DFT results

1. tetragonal Ba2ZrTiO6 (P4mm, No. 99): DFT-PBE energy relative to the P4/mmm structure -15.22 meV/atom